Within rev-vdW-DF2, NH₂* → NH* + H* on Mo(110) at a NH precoverage of 7.1 nm⁻² (periodic surface cell of 1.12 square nanometres) (remark: the layer has a lower arrangement that the search missed; the barrier may be too high, as the path starts above the reactants' lowest state; the layer rearranges into a lower form than its reference; the search may have missed a lower arrangement of the layer) is found to have a N-H bond length in the transition state (breaking bond) of 1.29 Å, a rigid-slab imaginary frequency at the first-order saddle point, given as a positive number of 1117 cm^-1, a q_Bader(ads) at the TS of -0.82 e and a ΔZPE‡ (forward) of -0.20 eV.

NH₃* dissociation into NH₂* and H* on the Si-terminated C49-TiSi₂(021) surface (a < c < b) was studied in rev-vdW-DF2, where its N-H bond length in the transition state (breaking bond) equals 1.33 Å, its rigid-slab imaginary frequency at the first-order saddle point, given as a positive number equals 1185 cm^-1, its q_Bader(ads) at the TS equals -0.40 e and its ΔZPE‡ (forward) equals -0.17 eV.

Within rev-vdW-DF2, NH₃_ads + I_ads → NH₂_ads + HI_ads on Mo₂N(001) (β phase, Mo/N-terminated) is found to have a N-H bond length in the transition state (breaking bond) of 2.58 Å, a r(H···I) of the newly forming bond in the transition structure of 1.69 Å, a rigid-slab imaginary frequency at the first-order saddle point, given as a positive number of 158 cm^-1, a q_Bader(ads) at the TS of -0.48 e and a ΔZPE‡ (forward) of -0.21 eV.

Within rev-vdW-DF2, CHNH₂_ads → CHNH_ads + H_ads on silicon-terminated TaSi₂(10-12) (remark: the surface itself rearranges) is found to have a N-H bond length in the transition state (breaking bond) of 1.60 Å, a rigid-slab imaginary frequency at the first-order saddle point, given as a positive number of 1168 cm^-1, a q_Bader(ads) at the TS of -1.45 e and a ΔZPE‡ (forward) of -0.23 eV.

Within rev-vdW-DF2, H loss from Ta(NH₂)F* to give Ta(NH)F* and H* on the N-terminated (10-11) facet of epsilon-TaN is found to have a N-H bond length in the transition state (breaking bond) of 1.43 Å, a rigid-slab imaginary frequency at the first-order saddle point, given as a positive number of 1320 cm^-1, a q_Bader(ads) at the TS of 0.07 e and a ΔZPE‡ (forward) of -0.19 eV.

CHNH(ads) → HCN(ads) + H(ads) on the Cu(111) surface was studied in rev-vdW-DF2, where its N-H bond length in the transition state (breaking bond) equals 1.59 Å, its rigid-slab imaginary frequency at the first-order saddle point, given as a positive number equals 916 cm^-1, its q_Bader(ads) at the TS equals -0.39 e and its ΔZPE‡ (forward) equals -0.25 eV.

Within rev-vdW-DF2, the reaction N2H4* → NH2NH* + H* on Ru(0001) precovered with 1.3 (Cp) per nm² (1.59 nm² cell) is found to have a N-H bond length in the transition state (breaking bond) of 1.49 Å, a rigid-slab imaginary frequency at the first-order saddle point, given as a positive number of 1127 cm^-1, a q_Bader(ads) at the TS of -0.22 e and a ΔZPE‡ (forward) of -0.24 eV.

the bond-breaking step that turns adsorbed CH₂NH into adsorbed CH₂N plus hydrogen adatom on Ni/Si-terminated NiSi(111) was studied in rev-vdW-DF2, where its N-H bond length in the transition state (breaking bond) equals 1.44 Å, its rigid-slab imaginary frequency at the first-order saddle point, given as a positive number equals 1487 cm^-1, its q_Bader(ads) at the TS equals -1.67 e and its ΔZPE‡ (forward) equals -0.22 eV.

Within rev-vdW-DF2, dissociation of adsorbed CH₃CH(CH₃)NH₂ into CH₃CH(CH₃)NH* and H* on Al-terminated θ-CuAl₂(001) is found to have a N-H bond length in the transition state (breaking bond) of 1.58 Å, a rigid-slab imaginary frequency at the first-order saddle point, given as a positive number of 1141 cm^-1, a q_Bader(ads) at the TS of -1.19 e and a ΔZPE‡ (forward) of -0.23 eV.

Within rev-vdW-DF2, adsorbed NH₃ + adsorbed O → adsorbed NH₂ + adsorbed OH on Ru/Si-terminated CsCl-type RuSi(110) is found to have a N-H bond length in the transition state (breaking bond) of 1.41 Å, a r(H···O) of the newly forming bond in the transition structure of 1.14 Å, a rigid-slab imaginary frequency at the first-order saddle point, given as a positive number of 473 cm^-1, a q_Bader(ads) at the TS of -1.46 e and a ΔZPE‡ (forward) of -0.13 eV.

the elementary step *Hf(NH₃)Cl₄ → *Hf(HCl)(NH₂)Cl₃ on the Hf/N-terminated (100) surface of HfN was studied in rev-vdW-DF2 (remark: the program warned about an electronic state), where its N-H bond length in the transition state (breaking bond) equals 2.12 Å, its r(Cl···H) of the newly forming bond in the transition structure equals 1.32 Å, its rigid-slab imaginary frequency at the first-order saddle point, given as a positive number equals 68 cm^-1, its q_Bader(ads) at the TS equals -0.86 e and its ΔZPE‡ (forward) equals -0.16 eV.

Within rev-vdW-DF2, NHNH(ads) → NHN(ads) + H(ads) on the Rh(111) surface is found to have a N-H bond length in the transition state (breaking bond) of 1.46 Å, a rigid-slab imaginary frequency at the first-order saddle point, given as a positive number of 1095 cm^-1, a q_Bader(ads) at the TS of -0.39 e and a ΔZPE‡ (forward) of -0.20 eV.

Within rev-vdW-DF2, dissociation of adsorbed HN(CH₃)₂ into adsorbed N(CH₃)₂ and an adsorbed H atom on Si-terminated MnP-type RhSi(011) (axes b < a < c) is found to have a N-H bond length in the transition state (breaking bond) of 1.53 Å, a rigid-slab imaginary frequency at the first-order saddle point, given as a positive number of 908 cm^-1, a q_Bader(ads) at the TS of -0.40 e and a ΔZPE‡ (forward) of -0.24 eV.

Within rev-vdW-DF2, the surface reaction NH₃(ads) + O(ads) → NH₂(ads) + OH(ads) on Ni(111) is found to have a N-H bond length in the transition state (breaking bond) of 2.39 Å, a r(H···O) of the newly forming bond in the transition structure of 0.98 Å, a rigid-slab imaginary frequency at the first-order saddle point, given as a positive number of 167 cm^-1, a q_Bader(ads) at the TS of -0.86 e and a ΔZPE‡ (forward) of -0.12 eV.

the surface reaction NH₃(ads) + O(ads) → NH₂(ads) + OH(ads) on Co(0001) was studied in rev-vdW-DF2, where its N-H bond length in the transition state (breaking bond) equals 2.04 Å, its r(H···O) of the newly forming bond in the transition structure equals 1.00 Å, its rigid-slab imaginary frequency at the first-order saddle point, given as a positive number equals 133 cm^-1, its q_Bader(ads) at the TS equals -0.94 e and its ΔZPE‡ (forward) equals -0.11 eV.

Within rev-vdW-DF2, the bond-breaking step that turns adsorbed Ti(NH)Br₃ into adsorbed TiNBr₃ plus hydrogen adatom on N/Ti-terminated TiN(100) is found to have a N-H bond length in the transition state (breaking bond) of 1.39 Å, a rigid-slab imaginary frequency at the first-order saddle point, given as a positive number of 1465 cm^-1, a q_Bader(ads) at the TS of -0.93 e and a ΔZPE‡ (forward) of -0.11 eV.

CNH_ad → CN_ad + H_ad on IrSi (011) (Si-terminated, axes b < a < c) was studied in rev-vdW-DF2, where its N-H bond length in the transition state (breaking bond) equals 1.40 Å, its rigid-slab imaginary frequency at the first-order saddle point, given as a positive number equals 1289 cm^-1, its q_Bader(ads) at the TS equals -0.88 e and its ΔZPE‡ (forward) equals -0.20 eV.

the reaction CNH2* → CNH* + H* on Si-terminated NiSi2(111) was studied in rev-vdW-DF2, where its N-H bond length in the transition state (breaking bond) equals 1.40 Å, its rigid-slab imaginary frequency at the first-order saddle point, given as a positive number equals 1352 cm^-1, its q_Bader(ads) at the TS equals -0.86 e and its ΔZPE‡ (forward) equals -0.18 eV.

Within rev-vdW-DF2, NH* + O* → OH* + N* on an Si-terminated tetragonal-phase MoSi₂(112) slab is found to have a N-H bond length in the transition state (breaking bond) of 1.24 Å, a r(H···O) of the newly forming bond in the transition structure of 1.36 Å, a rigid-slab imaginary frequency at the first-order saddle point, given as a positive number of 1157 cm^-1, a q_Bader(ads) at the TS of -2.79 e and a ΔZPE‡ (forward) of -0.14 eV.

Within rev-vdW-DF2, the surface step NH₃* + F* ⟶ NH₂* + HF* on Al₃Ta(110) terminated by Al is found to have a N-H bond length in the transition state (breaking bond) of 1.84 Å, a r(H···F) of the newly forming bond in the transition structure of 0.98 Å, a rigid-slab imaginary frequency at the first-order saddle point, given as a positive number of 167 cm^-1, a q_Bader(ads) at the TS of -0.89 e and a ΔZPE‡ (forward) of -0.07 eV.

Within rev-vdW-DF2, the bond-breaking step that turns adsorbed NH₂ into adsorbed NH plus hydrogen adatom on Al/Ir-terminated IrAl(110) is found to have a N-H bond length in the transition state (breaking bond) of 1.33 Å, a rigid-slab imaginary frequency at the first-order saddle point, given as a positive number of 1377 cm^-1, a q_Bader(ads) at the TS of -0.97 e and a ΔZPE‡ (forward) of -0.22 eV.

Within rev-vdW-DF2, CNH_ads → CN_ads + H_ads on silicon-terminated Mo₃Si(110) is found to have a N-H bond length in the transition state (breaking bond) of 1.40 Å, a rigid-slab imaginary frequency at the first-order saddle point, given as a positive number of 955 cm^-1, a q_Bader(ads) at the TS of -1.09 e and a ΔZPE‡ (forward) of -0.13 eV.

Within rev-vdW-DF2, the bond-breaking step that turns adsorbed CHNH₂ into adsorbed CHNH plus hydrogen adatom on Co/Si-terminated CoSi(100) is found to have a N-H bond length in the transition state (breaking bond) of 1.55 Å, a rigid-slab imaginary frequency at the first-order saddle point, given as a positive number of 1042 cm^-1, a q_Bader(ads) at the TS of -0.83 e and a ΔZPE‡ (forward) of -0.23 eV.

the reaction NH2* + O* → NH* + OH* on Al-terminated RuAl(100) was studied in rev-vdW-DF2, where its N-H bond length in the transition state (breaking bond) equals 3.86 Å, its r(H···O) of the newly forming bond in the transition structure equals 0.97 Å, its rigid-slab imaginary frequency at the first-order saddle point, given as a positive number equals 308 cm^-1, its q_Bader(ads) at the TS equals -2.37 e and its ΔZPE‡ (forward) equals -0.07 eV.

Within rev-vdW-DF2, the formation of H* and N* from NH* on the Si-terminated PtSi(011) slab (bulk lattice parameters b < a < c) (remark: the surface itself rearranges) is found to have a N-H bond length in the transition state (breaking bond) of 1.64 Å, a rigid-slab imaginary frequency at the first-order saddle point, given as a positive number of 773 cm^-1, a q_Bader(ads) at the TS of -1.57 e and a ΔZPE‡ (forward) of -0.18 eV.

Within rev-vdW-DF2, the reaction HN(CH3)2* → N(CH3)2* + H* on W(110) is found to have a N-H bond length in the transition state (breaking bond) of 1.45 Å, a rigid-slab imaginary frequency at the first-order saddle point, given as a positive number of 1293 cm^-1, a q_Bader(ads) at the TS of -0.37 e and a ΔZPE‡ (forward) of -0.25 eV.